Calculated properties

Crystal  Symmetry  Functional  Result
tetragonal Cs2CaEuSb2  No. 115  r²SCAN+rVV10  electrons per atom (filled shells, Cs 5p) 6.0; band centre from the valence band top (filled shells, Cs 5p) -10.52 eV; electrons per atom (filled shells, Eu 5d) 1.5; electrons per atom (filled shells, Eu 4f) 7.0; band centre from the valence band top (filled shells, Eu 4f) -0.02 eV; electrons per atom (filled shells, Sb 5s) 1.6
monoclinic BaAcMnN4  No. 11  r2SCAN meta-GGA  electrons per atom (filled shells, Ac 5f) 0.5; band centre from the valence band top (filled shells, Ac 5f) -1.80 eV; electrons per atom (filled shells, N 2p) 4.0; band centre from the valence band top (filled shells, N 2p) -2.04 eV
orthorhombic RuPdZnSn  No. 47  r2SCAN meta-GGA  electrons per atom (filled shells, Sn 5s) 1.3; band centre from the Fermi level (filled shells, Sn 5s) -9.03 eV; electrons per atom (filled shells, Sn 5p) 2.8; band centre from the Fermi level (filled shells, Sn 5p) -4.71 eV
trigonal Lu2O2S  No. 164  r2SCAN meta-GGA  electrons per atom (filled shells, Lu 5d) 1.4; band centre from the valence band top (filled shells, Lu 5d) -3.38 eV; electrons per atom (filled shells, Lu 4f) 14; band centre from the valence band top (filled shells, Lu 4f) -2.90 eV; electrons per atom (filled shells, O 2p) 4.9; band centre from the valence band top (filled shells, O 2p) -3.10 eV
trigonal CsScMo2O8  No. 164  r2SCAN meta-GGA  electrons per atom (filled shells, Cs 5p) 6.0; band centre from the valence band top (filled shells, Cs 5p) -5.40 eV; electrons per atom (filled shells, Sc 3d) 1.1; band centre from the valence band top (filled shells, Sc 3d) -2.53 eV; electrons per atom (filled shells, Mo 4d) 3.4; band centre from the valence band top (filled shells, Mo 4d) -3.34 eV
trigonal NiScIO6  No. 163  r2SCAN meta-GGA  electrons per atom (filled shells, O 2p) 5.0; band centre from the valence band top (filled shells, O 2p) -2.91 eV
hexagonal Dy3FeGaS7  No. 173  r2SCAN meta-GGA  electrons per atom (filled shells, Dy 5d) 1.8; electrons per atom (filled shells, Fe 3d) 6.4; band centre from the valence band top (filled shells, Fe 3d) -3.24 eV; electrons per atom (filled shells, Ga 4s) 0.9; band centre from the valence band top (filled shells, Ga 4s) -8.70 eV; electrons per atom (filled shells, Ga 4p) 1.7
Li2CoIn8  P4/mmm  r2SCAN meta-GGA  electrons per atom (filled shells, Co 3d) 8.0; band centre from the Fermi level (filled shells, Co 3d) -1.36 eV; electrons per atom (filled shells, In 5s) 1.2; band centre from the Fermi level (filled shells, In 5s) -5.35 eV; electrons per atom (filled shells, In 5p) 2.1; band centre from the Fermi level (filled shells, In 5p) -3.34 eV
rhombohedral Ag6AsCl12  No. 148  r²SCAN+rVV10  electrons per atom (filled shells, Ag 4d) 9.7; band centre from the Fermi level (filled shells, Ag 4d) -2.82 eV; electrons per atom (filled shells, As 4s) 1.9; band centre from the Fermi level (filled shells, As 4s) -9.65 eV; electrons per atom (filled shells, As 4p) 2.2; electrons per atom (filled shells, Cl 3p) 5.5
tetragonal BaCa5Zn4  No. 123  r2SCAN meta-GGA  electrons per atom (filled shells, Ba 5p) 6.0; band centre from the Fermi level (filled shells, Ba 5p) -14.44 eV; electrons per atom (filled shells, Zn 3d) 10; band centre from the Fermi level (filled shells, Zn 3d) -7.13 eV
EuNpO4  R-3m  r²SCAN+U  electrons per atom (filled shells, Eu 5d) 1.1; band centre from the Fermi level (filled shells, Eu 5d) -3.91 eV; electrons per atom (filled shells, Eu 4f) 6.3; band centre from the Fermi level (filled shells, Eu 4f) -1.47 eV; electrons per atom (filled shells, Np 6d) 1.5; band centre from the Fermi level (filled shells, Np 6d) -4.36 eV
monoclinic Ba8RhAgAu2  No. 10  r2SCAN meta-GGA  electrons per atom (filled shells, Au 5d) 9.8; band centre from the Fermi level (filled shells, Au 5d) -4.87 eV
Ba2LaRh4Sb3  P-4m2  r2SCAN meta-GGA  electrons per atom (filled shells, Ba 5p) 5.9; band centre from the Fermi level (filled shells, Ba 5p) -13.57 eV; electrons per atom (filled shells, La 5d) 2.4; band centre from the Fermi level (filled shells, La 5d) -2.72 eV; electrons per atom (filled shells, La 4f) 0.3; band centre from the Fermi level (filled shells, La 4f) -1.93 eV
YAgHg2F8  I422  r2SCAN meta-GGA  electrons per atom (filled shells, F 2p) 5.7; band centre from the valence band top (filled shells, F 2p) -4.01 eV
Bi2WO6  Aea2  r2SCAN meta-GGA  electrons per atom (filled shells, O 2p) 4.9; band centre from the valence band top (filled shells, O 2p) -2.63 eV
monoclinic CuSeO3  No. 14  r²SCAN+U  electrons per atom (filled shells, Cu 3d) 9.2; band centre from the valence band top (filled shells, Cu 3d) -3.20 eV; electrons per atom (filled shells, Se 4p) 2.1; band centre from the valence band top (filled shells, Se 4p) -4.86 eV; electrons per atom (filled shells, O 2p) 5.0; band centre from the valence band top (filled shells, O 2p) -2.94 eV
Bi3OsO7  P21  r2SCAN meta-GGA  electrons per atom (filled shells, Bi 6s) 1.8; band centre from the valence band top (filled shells, Bi 6s) -9.32 eV; electrons per atom (filled shells, Bi 6p) 1.3; band centre from the valence band top (filled shells, Bi 6p) -4.91 eV; electrons per atom (filled shells, Os 5d) 5.3; band centre from the valence band top (filled shells, Os 5d) -4.45 eV
tetragonal Zr5Zn2Sb  No. 140  r2SCAN meta-GGA  electrons per atom (filled shells, Sb 5p) 3.7; band centre from the Fermi level (filled shells, Sb 5p) -3.74 eV
monoclinic AgNbF6  No. 12  r2SCAN meta-GGA  electrons per atom (filled shells, Ag 4d) 9.9; band centre from the valence band top (filled shells, Ag 4d) -0.61 eV; electrons per atom (filled shells, Nb 4d) 2.2; band centre from the valence band top (filled shells, Nb 4d) -5.79 eV; electrons per atom (filled shells, F 2p) 5.5; band centre from the valence band top (filled shells, F 2p) -4.30 eV
trigonal CsAgRhF6  No. 149  r2SCAN meta-GGA  electrons per atom (filled shells, Cs 5p) 6.0; band centre from the valence band top (filled shells, Cs 5p) -6.26 eV; electrons per atom (filled shells, Ag 4d) 9.9; band centre from the valence band top (filled shells, Ag 4d) -0.98 eV; electrons per atom (filled shells, Rh 4d) 6.7; band centre from the valence band top (filled shells, Rh 4d) -3.20 eV
monoclinic Ag3SnF7  No. 8  r2SCAN meta-GGA  electrons per atom (filled shells, F 2p) 5.6; band centre from the valence band top (filled shells, F 2p) -3.91 eV
cubic Y12Cu6Al  No. 204  r2SCAN meta-GGA  electrons per atom (filled shells, Y 4d) 2.1; band centre from the Fermi level (filled shells, Y 4d) -1.50 eV; electrons per atom (filled shells, Cu 3d) 9.7; band centre from the Fermi level (filled shells, Cu 3d) -3.55 eV; electrons per atom (filled shells, Al 3p) 2.8; band centre from the Fermi level (filled shells, Al 3p) -1.55 eV
hexagonal Zr2WB6  No. 191  r2SCAN meta-GGA  electrons per atom (filled shells, Zr 4d) 3.0; band centre from the Fermi level (filled shells, Zr 4d) -4.37 eV; electrons per atom (filled shells, W 5d) 4.8; band centre from the Fermi level (filled shells, W 5d) -3.95 eV; electrons per atom (filled shells, B 2p) 2.5; band centre from the Fermi level (filled shells, B 2p) -5.74 eV
tetragonal Sc5NiPt4  No. 123  r2SCAN meta-GGA  electrons per atom (filled shells, Sc 3d) 1.8; band centre from the Fermi level (filled shells, Sc 3d) -2.90 eV; electrons per atom (filled shells, Ni 3d) 8.9; band centre from the Fermi level (filled shells, Ni 3d) -2.01 eV; electrons per atom (filled shells, Pt 5d) 9.0; band centre from the Fermi level (filled shells, Pt 5d) -3.87 eV